At the r²SCAN level, tetragonal Be2Cu2LaC [I4/mmm] shows a bulk modulus of 105 GPa.
According to r²SCAN, monoclinic Ti2Tl2O7 [P21] has a bulk modulus of 139 GPa.
At the r2SCAN+U level, monoclinic CuAgSr2O4 [C2/m] shows a bulk modulus of 93 GPa.
According to r²SCAN, rhombohedral Cr3Mg16S19 [R3] has a bulk modulus of 81 GPa.
At the PBEsol level, rhombohedral LaBaSe2 [R-3m] shows a bulk modulus of 57 GPa.
According to r2SCAN+rVV10, triclinic NiTl2As4Se8 [P-1] has a bulk modulus of 24 GPa.
At the r2SCAN+rVV10 level, RhPS [Pbca] shows a bulk modulus of 174 GPa.
According to PBEsol, rhombohedral Ag9Ti4C3 [R-3m] has a bulk modulus of 134 GPa.